{"compound": "displacement of one H₂O from aqueous [Ti(H₂O)₆]³⁺ by HPO₄²⁻ to form [Ti(H₂PO₄)(OH)(H₂O)₄]⁺", "system": "ligand, in any protonation state: phosphate", "method": "ωB97M-V/SMD//B3LYP-D4 with 12 explicit outer waters", "remark": "this method missed its lab check; the method's mean absolute error on like measurements is 2.5 log units", "log10 of the association constant at 25 °C": 5.5, "standard-state reaction Gibbs free energy (25 °C) [kJ/mol]": -31.3}
{"compound": "amorphous oxide of Ga and Zn in the atomic ratio 2:1", "system": "O atom (bonded to 2 Ga and 2 Zn; 3.15 Å from the defect) at an O vacancy (charge +2; the missing O was bonded to 2 Ga and 1 Zn; nearest metals Zn at 2.2 Å, Ga at 2.9 Å, Ga at 3.4 Å, Ga at 3.4 Å and Zn at 3.4 Å)", "method": "DFT (r2SCAN)", "remark": "not checked against measurements; a learned potential made the glass; includes a lasting rearrangement of the glass; without the cell's charged background, about 0.2 eV higher per unit of positive charge; with the core hole its sign may differ", "initial-state O 1s core-level shift (CLS) from the mean O binding energy in the defect-free film [eV]": 0.54, "O 1s binding energy shift in the initial-state approximation, relative to the same atom without the defect [eV]": -0.18}
{"compound": "hydroxylated wurtzite ZnO(0001), with 5.6 bridging OH per nm²", "system": "surface O atom (bonded to H and Zn, and to Zn of the adsorbate; 0.6 Å above the adsorbate-free surface's top heavy atom) beside the adsorbed product of the step O-ZnEt* + N2O → O-Zn(OEt)* + N2 (earlier: ZnEt2 binds at O-H and loses Et as C2H6), coverage 0.92 per nm²", "method": "r2SCAN+rVV10", "remark": "the slab has an unscreened polarization field; the product may have lower forms", "bond length d(O-H) [angstrom]": 0.96, "bond length d(O-Zn) [angstrom]": 1.98, "surface–adsorbate O–Zn bond length [angstrom]": 1.97}
{"compound": "a-GeS₂", "system": "reaction Ge-S + H2 → Ge-H + H-S of one molecule with one Ge-S bond, for cleavage of one 2.33 Å bond selected for a low transition-state energy, where the attacked Ge has 4 S neighbors and the departing S has 3 Ge neighbors, with angles of 76° and 81° to the bond at that S", "method": "PBE0-D3(BJ) on r2SCAN+rVV10 geometries", "remark": "a learned potential made the glass", "calculated zone-center band gap of the bare supercell before adding the molecule [eV]": 3.29, "calculated Γ-point band gap of the supercell in the pre-reaction complex [eV]": 3.27, "calculated product-state energy gap of the cell at the Gamma point [eV]": 3.32}
{"compound": "bare TiN (100) substrate", "system": "surface N atom (bonded to 5 Ti, and to Co of the adsorbate; 0.1 Å below the adsorbate-free surface's top heavy atom) beside intact adsorbed CoCp(CO)2, at a coverage of 0.86/nm²", "method": "PBEsol ΔSCF on r2SCAN+rVV10 geometries", "remark": "its lab check passed, but had no case like this; partly dissociated, with a bond stretched by over 18%", "N 1s core-level shift with respect to the substrate line [eV]": 0.08}
{"compound": "amorphous oxide of Ga and Zn in the atomic ratio 1:1", "system": "O atom (bonded to 1 Ga and 3 Zn; 3.58 Å from the defect) at an O vacancy holding one H (charge +1; as H on metal; the missing O was bonded to 2 Ga and 1 Zn; nearest metals Ga at 1.8 Å, Zn at 2.0 Å, Ga at 2.8 Å, Ga at 3.5 Å and Ga at 3.6 Å)", "method": "DFT (r2SCAN)", "remark": "such values missed their lab check; a learned potential made the glass; the sign means little, as η is near 1", "¹⁷O quadrupole coupling constant (C_Q) [MHz]": -3.52, "quadrupolar asymmetry": 0.90}
{"compound": "aqueous In–P oxidation reaction between H₂O₂ and the In(OH)₂(H₂O)–PH₂ molecular cluster model of InP", "system": "1 additional explicit water molecule(s), etchant 1 mol/L, stepwise oxidation", "method": "ωB97M-V/C-PCM//B3LYP-D4", "remark": "this method missed its lab check; includes the metal's uptake of water; the metal may hold too few waters", "ΔG_RC relative to isolated reactants (T = 25 °C) [kJ/mol]": -9.2, "ΔG_rel of the first intermediate vs. separated reactants, oxidant dissociated, bond still intact, metal without any new group except water, 25 °C [kJ/mol]": -309.7, "ΔG of TS2 vs. separated reactants (In–O formation, 25 °C) [kJ/mol]": -305.2, "Gibbs energy of the second intermediate relative to the separated reactants (with the bond whole and a new group other than water on the metal after the oxidant has split, 25 °C) [kJ/mol]": -317.9, "Gibbs energy of the third intermediate relative to the separated reactants (with the bond whole and a new group other than water on the metal after the oxidant has split, 25 °C) [kJ/mol]": -299.6, "ΔG(TS4) vs. separated reactants (In–P cleavage, 25 °C) [kJ/mol]": -287.3}
{"compound": "tetragonal CuAl₂", "space_group": "I4/mcm", "system": "point defect La_{Al}", "method": "DFT (r2SCAN)", "remark": "not checked against measurements", "dissolution energy of La with elemental bulk La and Al as reference states [eV]": 0.15}
{"compound": "Ge(110), with one H on each top Ge atom, after adsorbing 1.5 H per nm²", "system": "removal of one surface atom as GeH2(g), 1.36 nm² cell", "method": "r2SCAN+rVV10", "remark": "not checked against measurements; a rebuilt layer, which a real surface needn't reach; an upper bound", "ΔE_removal at the most favorable site found, with any ligands drawn from the surface [eV]": 4.15}
{"compound": "a-ZnSnO₃", "system": "reaction Sn-O + NH3 → Sn-NH2 + H-O of one molecule with one Sn-O bond, at the bond with the lowest TS energy found", "method": "r2SCAN+rVV10", "remark": "barely checked against measurements; a learned potential made the glass; probably about 0.2 eV too low, to judge by coupled cluster on molecules; the search is unsure in glasses with a metal; the attacked bond doesn't fully break; a higher saddle may lie on the way", "transition-state energy above the molecule's lowest state beside the bond [eV]": 0.54}
{"compound": "beta-Si3N4", "space_group": "P63/m", "system": "interstitial Pt, neutral, 1e20 defects/cm³, averaged over directions", "method": "PBEsol (partly with r2SCAN force constants) + T-matrix and Boltzmann transport", "remark": "the same calculation in r2SCAN missed its lab check; may not be converged in the phonon mesh; the change in the bonds probably reaches beyond the atoms calculated; this method makes the pure crystal's conductivity far too high", "increase in inverse thermal conductivity at room temperature [m K/kW]": 6.2}
{"compound": "o-HfO₂", "space_group": "Pca2₁", "system": "nearest-neighbor Mg_{Hf}–C_{O} pair, charge +1, at a 3-fold site of O, C1 symmetry, local vibrational mode: the highest of 2", "method": "DFT (r2SCAN)", "remark": "its lab check passed, but had no case like this", "¹²C→¹³C isotope shift of the harmonic frequency for the defect's C atom [cm-1]": -29.1, "change in harmonic vibrational frequency on ¹⁸O labelling of one ¹⁶O lying 1.40 Å from the C of the defect [cm-1]": -12.8}